{"compound": "the aqueous conversion of [Zn(N2H4)(H2O)5]²⁺ (octahedral, singlet, ligand bound by 1 amine N) to [Zn(N2H4)(H2O)4]²⁺ (trigonal bipyramidal, singlet, ligand bound by 1 amine N)", "system": "balanced by liquid water; ligand, in any protonation state: hydrazine", "method": "r²SCAN-D4/SMD//B3LYP-D4 with no outer waters", "remark": "not checked against measurements", "standard ΔG at 25 °C [kJ/mol]": 10.7}
{"compound": "InGaZnO4 in the amorphous state", "system": "Zn atom (bonded to 4 O; 3.72 Å from the defect) at an O vacancy holding one H (charge +1; as H on metal; the missing O was bonded to 2 In and 2 Zn; nearest metals In at 2.0 Å, Zn at 2.2 Å, Zn at 2.2 Å, In at 2.6 Å and Zn at 3.2 Å)", "method": "HSE06 on r²SCAN geometries", "remark": "such values missed their lab check; a learned potential made the glass; the sign means little, as η is near 1", "⁶⁷Zn NMR quadrupolar coupling parameter C_Q [MHz]": 16.1}
{"compound": "the gas-phase dissociation GaMe2Br → GaMe2 + Br", "method": "r²SCAN-D4//ωB97X-D3(BJ)", "remark": "not checked against measurements", "BDE at 0 K [eV]": 4.13}
{"compound": "MgCp2 adsorbed on bare α-quartz SiO2(0001), closed by siloxane bridges", "system": "0.70 intact molecules per nm²", "method": "r²SCAN+rVV10", "deformation energy of the substrate [eV]": 0.00, "distortion energy of the adsorbate, E_dist,ads [eV]": 0.00, "interaction energy of adsorbate and substrate frozen in their adsorbed geometries [eV]": -0.44, "non-local dispersion part of the adsorption energy [eV]": -0.33}
{"compound": "gas-phase dissociative electron attachment e⁻ + SiH3(hmds) → SiH2(hmds)⁻ + H", "system": "hmds: bis(trimethylsilyl)amido", "method": "r²SCAN-D4//ωB97X-D3(BJ)", "remark": "not checked against measurements", "thermochemical onset at 0 K [eV]": 2.37}
{"compound": "F-transfer step from adsorbed SiH2F to the Mo(110) surface, SiH2F* → SiH2* + F*", "method": "r²SCAN+rVV10//rev-vdW-DF2", "remark": "not checked against measurements", "ΔrE for separately adsorbed species [eV]": 0.10}
{"compound": "Ir(111) + 15.7 Cl/nm² (adsorbed on the bare surface)", "system": "removal of one surface atom as IrCl3(g), 0.76 nm² surface cell", "method": "r²SCAN+rVV10", "remark": "not checked against measurements; a rebuilt layer, which a real surface needn't reach; an upper bound", "E_rem, lowest value among the sites found, any ligands sourced from the surface [eV]": 3.69}
{"compound": "gas-phase reaction SiCl3(CH2CH2CH3) + Si(OH)3(Si(OH)3) → Si(OH)3(SiCl2(CH2CH2CH3)) + SiCl(OH)3", "system": "second reactant: a molecular model of an oxygen vacancy, which is an Si-Si bond; surface modeled: silica", "method": "ωB97X-D3(BJ)", "remark": "another of the model's groups binds in the highest saddle, which may lie too low", "S(TS) − S(separated reactants) at 298 K and 1 bar on the singlet spin surface [J/(mol K)]": -234.7, "ΔE_ZPE (singlet TS minus separated reactants) [kJ/mol]": 10.9}
{"compound": "first intermediate in the aqueous cleavage of the Si-O bond of SiH2(SiH3)-OH (a cluster model of silicon) by HF", "system": "3 further explicit waters, etchant at 1 mol/L, associative path; at this point: adduct", "method": "B3LYP-D4/C-PCM", "silicon–oxygen separation along the bond to the leaving group [Å]": 1.889, "Si–F distance to the incoming group [Å]": 1.774, "angle θ between the newly formed bond and the bond to the leaving group (LG) [°]": 176}
{"compound": "amorphous In-Ga-Zn-O (In:Ga:Zn = 1:3:6)", "system": "O atom (bonded to 1 In and 3 Zn at 1.94 to 2.09 Å), melt-quench model no. 3, without defects", "method": "DFT (r2SCAN)", "remark": "such values missed their lab check; a learned potential made the glass", "¹⁷O QCC (C_Q) [MHz]": 2.20, "asymmetry ηQ of the quadrupole coupling tensor": 0.85}
{"compound": "amorphous HfO2 at a coverage of 6.7 OH/nm² after conversion of one O-H* site to O-Ru(EtCp)* by Ru(EtCp)₂ with release of EtCpH", "system": "H2 adsorbed, surface cell area 1.19 nm², p = 10 Pa", "method": "transition-state theory on ωB97M-V//r²SCAN+rVV10", "remark": "not checked against measurements; one patch of a glass that a learned potential made; the adsorbed molecule has a nearly broken bond; the reference surface relaxed to a lower form", "common logarithm of the fraction of sites occupied by the intact molecule at equilibrium at 250 °C, disregarding reactions": -8.7}
{"compound": "the gas-phase dissociative electron attachment e⁻ + SnH3(SiMe3) → SnH3 + SiMe3⁻", "method": "B2GP-PLYP-D3(BJ)//ωB97X-D3(BJ)", "remark": "not checked against measurements", "thermochemical onset at 0 K [eV]": 2.22}
{"compound": "gas-phase reaction SiH3N(CH3)2 → SiHN(CH3)2 + H2", "method": "r²SCAN+rVV10//PBE0-D3(BJ)", "remark": "the same calculation in ωB97M-V missed its lab check on main-group barriers", "ΔH‡ at 298 K for one step [kJ/mol]": 237.1}
{"compound": "gaseous isopropoxodimethylgallium (GaMe2(OiPr))", "system": "O atom (bonded to C and Ga), isolated gas-phase molecule", "method": "RPBE ΔSCF on r²SCAN+rVV10 geometries", "remark": "its lab check passed, but lacked some of these elements", "EB(O 1s) (E_vac = 0, calibrated to one experimental line) [eV]": 536.37, "O 1s BE shift from O with 2 bonded H neighbors in H2O vapor [eV]": -3.53}
{"compound": "gaseous AlH2(NH3)", "system": "name: amminedihydridoaluminium", "method": "binary-encounter-Bethe (BEB) theory on Hartree-Fock orbitals with an ωB97M-V threshold", "remark": "not checked against measurements", "total electron impact ionisation cross-section at 50 eV [Å²]": 7.94, "total electron impact ionisation cross-section at 70 eV [Å²]": 7.79, "total electron impact ionisation cross-section at 100 eV [Å²]": 7.15, "total electron impact ionisation cross-section at 200 eV [Å²]": 5.26, "total electron impact ionisation cross-section at 500 eV [Å²]": 2.93, "total electron impact ionisation cross-section at 1000 eV [Å²]": 1.74}
{"compound": "bulk SnO2 (P42/mnm) in which P substitutes for 6.25 mol% of the Sn (dopant density 1.7×10²¹ cm⁻³)", "system": "regularly spaced neutral dopants, constrained to the pristine r2SCAN cell, no SO coupling", "method": "HSE06 on r²SCAN geometries", "remark": "this method missed its lab check", "band-filling shift of the absorption edge for as many electrons in the rigid bands of the dopant-free host [eV]": 1.856, "rigid-band electron optical effective mass of the undoped host at equal carrier density [mₑ]": 0.430, "unscreened free-carrier plasma energy from rigid filling of the undoped host's conduction bands to the same electron concentration [eV]": 2.35}